| Compound | Symmetry | System | Functional | Remark | Result |
|---|---|---|---|---|---|
| freestanding HfO2 membrane with (100) faces and 6 cation layers, derived from the polar oIII polymorph (Pca2_1) | - | polar axis c, 1×2 cell, bare, doped with 1 N for O and 1 F for O per 51 Å² cell, dopants in the outermost cation layer | PBEsol on r2SCAN+rVV10 geometries | not checked against measurements | solution energy (taking up HF and NH3 and giving off H2O) 0.979 eV per N; change on doping in the vacuum-level step (face near the dopants minus far face) -0.46 eV |
| diamond-cubic Ge | Fd-3m | Er on Ge's site, charge +1, Er relaxed off the site, no free-carrier scattering, 1e20 defects/cm³ | r2SCAN + T-matrix and Boltzmann transport | this method missed its lab check on dopants that give free carriers; rough, as its electronic state depends on the k-points; sensitive to a small gap between the defect's levels; its structure depends on the supercell's size | lattice thermal conductivity at 200 K 30.4 W/(m K); lattice thermal conductivity at 400 K 19.3 W/(m K); lattice thermal conductivity at 600 K 14.5 W/(m K) |
| amorphous In-Ga oxide (In:Ga = 3:1) | - | random O atom, defect-free | r2SCAN with a full core hole | such values missed their lab check; a learned potential made the glass | centroid of the O K-edge absorption (over 528 to 548 eV, with 1 eV broadening, calibrated to ZnO's measured peak, mean over the 11 sites where it's bonded to 4 In) 538.25 eV; centroid of the O K-edge absorption (over 528 to 548 eV, with 1 eV broadening, calibrated to ZnO's measured peak, mean over the 8 sites where it's bonded to 1 In and 2 Ga) 538.63 eV |
| N-doped Pca2₁ HfO2 with N substituting on 3.12% of the anion sublattice and compensating O vacancies on 1.56% of O sites | - | (001) film, biaxial misfit strain 0%, Hf32O61N2 computational cell, one domain, axis 1 longest, P defined relative to fluorite and pointing along axis 3 | DFT-r2SCAN | not checked against measurements | piezoelectric constant d33,f of a clamped film (along its normal) -2.35 pm/V |
| amorphous Ga-Zn oxide (Ga:Zn = 1:1) | - | Ga atom (bonded to 4 O; 3.82 Å from the defect) at interstitial H (charge +1; as a hydroxyl; nearest metals Zn at 2.3 Å, Ga at 2.6 Å, Ga at 2.6 Å, Zn at 2.6 Å and Zn at 2.7 Å) | HSE06 on r2SCAN geometries | such values missed their lab check; a learned potential made the glass | quadrupole coupling C_Q of ⁷¹Ga -23.1 MHz |
| the reaction H2O* → OH* + H* on Ru(10-15) precovered with 0.6 cymene per nm² | - | 1.69 nm² cell, cymene: p-cymene | harmonic transition-state theory on RPBE//rev-vdW-DF2 | the search may have missed a lower arrangement of the layer | log10 of the forward rate constant in s⁻¹ (200 °C) 3.6; log10 of the forward rate constant in s⁻¹ (300 °C) 5.2; log10 of the forward rate constant in s⁻¹ (400 °C) 6.3; log10 of the backward rate constant in s⁻¹ (300 °C, per site at unit coverages) -1.6 |
| monoclinic ZrO2 | P21/c | Ga on Zr's site next to Nb on Zr's site, in its lowest form at each charge | DD-r2SCAN | the pair may not be bound; its two charges lie on unlike sites or axes; not checked against measurements | transition level above valence band (-1/-2) 4.98 eV; pressure coefficient of the transition level's height above the valence band (-1/-2) 25 meV/GPa; pressure coefficient of the transition level's depth below the conduction band (-1/-2) -24 meV/GPa |
| H2O2 on Rh(111) with 2.5 Me-amd nm⁻² preadsorbed | - | 1.57 nm² cell, Me-amd: N,N'-dimethylacetamidinate | rev-vdW-DF2 | - | net Bader charge on the adsorbate -0.14 e; work function change on adsorption 0.29 eV; highest harmonic wavenumber of the adsorbate 3168 cm-1 |
| LiNbO3-type lithium metatantalate | - | Ni-for-Ta substitution (Ni_Ta) | DFT-HSE06 | a charge may not be stable; this method missed its lab check on levels | zero phonon line (electron capture at charge -2) 3.52 eV; relaxation energy (electron capture at charge -2) 1.25 eV; mean phonon energy (electron capture at charge -2) 86 meV; lower bound on the Huang Rhys factor (electron capture at charge -2) 14.5; classical barrier to nonradiative capture (electron capture at charge -2) 1.03 eV; emission peak if radiative (electron capture at charge -2) 2.27 eV |
| beta-trisilicon tetranitride | - | Ge-Hf pair (Ge_Si–Hf_Si), q = -1, S = 1/2, approximately C1 symmetry | DD-PBE0 on HSE06 geometries | this charge is never the stable one | net spin on all the Ge atoms 0.00 electrons; net spin on all the Hf atoms 0.38 electrons; net spin on all the N atoms 0.30 electrons; net spin on all the Si atoms 0.32 electrons |
| non-crystalline Al3O3N | - | reaction Al-N + HCl → Al-Cl + H-N of one molecule with one Al-N bond, single typical site, bond length 1.89 Å, target Al coordination: 2 O and 2 N, leaving N coordination: 4 Al, angles to the bond at N: 95°, 105°, 127° | r2SCAN+rVV10 | a learned potential made the glass; other bonds change too; the molecule falls apart with no barrier | zero-point correction to the reaction energy (from the free gas and the empty glass) 0.20 eV |
| Ga-Zn-O in the amorphous phase (Ga:Zn at. ratio 2:1) | - | Ga atom (neighbours O at 1.82, 1.84, 1.86 and 1.90 Å; nearest metal Ga at 3.02 Å; 2.58 Å from the defect) at interstitial H (charge +1; as a hydroxyl; nearest metals Ga at 2.4 Å, Zn at 2.5 Å, Ga at 2.5 Å, Ga at 2.6 Å and Zn at 3.3 Å) | HSE06 ΔSCF on r2SCAN geometries | not checked against measurements; a learned potential made the glass; without the cell's charged background, about 0.2 eV higher per unit of positive charge | core-level Ga 2p binding-energy shift (relative to its element's mean in the defect-free film) 0.77 eV |